We ran r2SCAN on BaO3Zr (space group R-3) (in the SrZrO3 lattice) and found that its K0 is 131 GPa.

We ran PET-OMat-S (machine-learned potential) on Pd4V5W3 (space group Imm2) and found that its K0 is 199 GPa.

When Cd2MgTe3 (space group Imm2) is calculated with PET-MAD-S 1.6 (machine-learned potential), the K0 is 37 GPa.

We ran MACE-MPA-0 (machine-learned potential) on Pd7Rh (space group Fm-3m) and found that its K0 is 153 GPa.

We ran PET-MAD-S 1.6 (machine-learned potential) on Ba2Bi2F2IrRh (space group P-4m2) and found that its K0 is 54 GPa.

When Fe4MnV5 (space group P4/mmm) is calculated with PET-OMat-S (machine-learned potential), the K0 is 206 GPa.

When CaFe2O5Y (space group P4/mmm) is calculated with PBEsol, the K0 is 130 GPa.

We ran MACE-MPA-0 (machine-learned potential) on Fe4HfTi (space group P-3m1) and found that its K0 is 155 GPa.

We ran SevenNet-0 (machine-learned potential) on Ni2PdAl (space group P4/mmm) and found that its K0 is 158 GPa.

When ZnSb2O6 (space group P-31m) is calculated with N12, the K0 is 136 GPa.

When CdInSbTe (space group R3m) is calculated with SevenNet-0+D3(BJ) (machine-learned potential), the K0 is 40 GPa.

When RbAsF4 (space group C2) is calculated with SevenNet-l3i5 (machine-learned potential), the K0 is 13 GPa.

When BC3Co2 (space group Fmmm) is calculated with PBEsol, the K0 is 260 GPa.

When Mo3Cr5 (space group P4/mmm) is calculated with MACE-MPA-0 (machine-learned potential), the K0 is 280 GPa.

We ran SevenNet-l3i5 (machine-learned potential) on AlInPSb (space group P3m1) and found that its K0 is 49 GPa.

When CdCoSe2 (space group P-4m2) is calculated with LDA (remark: not the ground state), the K0 is 27 GPa.